Computed values

Crystal; Case; Functional; Remark; q for all EF within the Si band gap [e]
Si dangling bond (backed by three O) with added Cl near the interface of nitrided SiO2 on Si(001); depth in a-SiO2 = 5.9 Å, relative to interface 1; HSE06; "one site in one model; shallow levels aren't counted; a lower structure may be missing"; 0.00